Simulation summary

At the r²SCAN level, La2RhCuZn4 (space group Amm2) shows a main component V_zz of the EFG tensor at Rh of 17.4 ×10²¹ V/m², a Rh quadrupolar asymmetry parameter η_Q of 0.35, a main component V_zz of the EFG tensor at Cu of 7.80 ×10²¹ V/m², a Cu quadrupolar asymmetry parameter η_Q of 0.12, a magnitude of C_Q(Cu) of 41.5 MHz and a highest nuclear quadrupole resonance frequency of copper of 20.8 MHz. At the r²SCAN level, CaIn6Bi (space group Cmmm) shows a main component V_zz of the EFG tensor at Ca of 0.93 ×10²¹ V/m², a Ca quadrupolar asymmetry parameter η_Q of 0.91, a magnitude of C_Q(Ca) of 0.916 MHz, a highest nuclear quadrupole resonance frequency of calcium of 0.179 MHz, a main component V_zz of the EFG tensor at Bi of 26.0 ×10²¹ V/m² and a Bi quadrupolar asymmetry parameter η_Q of 0.63. According to r²SCAN, MgAu4Zn2Sn (space group R-3m) has a main component V_zz of the EFG tensor at Mg of -0.17 ×10²¹ V/m², a Mg quadrupolar asymmetry parameter η_Q of 0.00, a magnitude of C_Q(Mg) of 0.822 MHz, a highest nuclear quadrupole resonance frequency of magnesium of 0.247 MHz, a main component V_zz of the EFG tensor at Zn of 5.08 ×10²¹ V/m² and a Zn quadrupolar asymmetry parameter η_Q of 0.00. At the r²SCAN level, ZnIn3 (space group Pnma) shows a main component V_zz of the EFG tensor at Zn of 1.11 ×10²¹ V/m², a Zn quadrupolar asymmetry parameter η_Q of 0.11, a magnitude of C_Q(Zn) of 3.27 MHz and a highest nuclear quadrupole resonance frequency of zinc of 0.980 MHz. According to r²SCAN, SrRhAg (space group Imma) has a main component V_zz of the EFG tensor at Ag of -14.7 ×10²¹ V/m² and an Ag quadrupolar asymmetry parameter η_Q of 0.22. At the r²SCAN level, VMnRuAl (space group P4mm) shows a main component V_zz of the EFG tensor at Al of -0.97 ×10²¹ V/m², an Al quadrupolar asymmetry parameter η_Q of 0.00, a magnitude of C_Q(Al) of 3.44 MHz and a highest nuclear quadrupole resonance frequency of aluminum of 1.03 MHz. At the r²SCAN level, EuIrIn4 (space group Pmma) shows a main component V_zz of the EFG tensor at Eu of -9.32 ×10²¹ V/m², a Eu quadrupolar asymmetry parameter η_Q of 0.89, a magnitude of C_Q(Eu) of 203 MHz and a highest nuclear quadrupole resonance frequency of europium of 54.8 MHz. According to r²SCAN, SrAu2Zn4 (space group P4_2/mnm) has a main component V_zz of the EFG tensor at Sr of -2.51 ×10²¹ V/m², a Sr quadrupolar asymmetry parameter η_Q of 0.53, a magnitude of C_Q(Sr) of 18.5 MHz, a highest nuclear quadrupole resonance frequency of strontium of 3.01 MHz, a main component V_zz of the EFG tensor at Zn of 3.99 ×10²¹ V/m² and a Zn quadrupolar asymmetry parameter η_Q of 0.21.